First-principles data

r2SCAN meta-GGA gives CaMg3Nb5 [I4mm] a formation energy per atom of 0.09 eV per atom. r2SCAN meta-GGA predicts that W4B [P-4m2] has a magnetic moment per atom of 0.00 μB per atom. r2SCAN meta-GGA predicts that YBeSiBO6 [P-1] has an incompressibility of 155 GPa. r2SCAN+rVV10 gives SnIrS4 [Pm] a volume per atom of 19.5 Å³ per atom. r2SCAN meta-GGA gives Ag3Ge2 [Cmcm] a D_calc of 8.04 g/cm^3, a formation energy ΔEcp relative to the most competing phases of 118 meV atom⁻¹, a cohesion energy of 3.16 eV per atom and a DOS at the Fermi level of 0.23 per eV per atom. r2SCAN+U+rVV10 gives Mg2SnGeO6 [P-31c] (spin-restricted) a formation energy per atom of -2.42 eV per atom. r2SCAN meta-GGA predicts that CaCu5-type GdFe5 [P6/mmm] has a D_calc of 7.98 g/cm^3, a formation energy ΔEcp relative to the most competing phases of 4 meV atom⁻¹, a cohesion energy of 4.55 eV per atom and a DOS at the Fermi level of 0.72 per eV per atom. r2SCAN+DMFT at 600 K with a fixed double counting, paramagnetic gives Sc8Ti10N21 [Cm] a DMFT-calculated electronic gap of the paramagnet of 0.0 eV, a m*/m_DFT from DMFT of 1.07, a DMFT Sommerfeld coefficient per mole of formula units of 8.0 mJ/(mol K²), a maximum DMFT instantaneous local moment √⟨m_z²⟩ of 1.34 μB and a largest long-lived local moment of the paramagnet along a single axis from dynamical mean-field theory of 0.08 μB. r2SCAN+rVV10 gives Sc(AsF6)F2 [R-3m] a calculated direct band gap of 4.22 eV. r2SCAN meta-GGA gives Sr3ZrO5 [P-1] a calculated bandgap energy of 4.05 eV. r2SCAN meta-GGA gives HfAgSn2 [I-4m2] a volume per atom of 21.2 Å³ per atom. HSE06 hybrid DFT predicts that LiYZrON2 [P3m1] has a calculated direct band gap of 3.66 eV and a bandgap calculated with spin–orbit coupling (SOC) of 2.99 eV.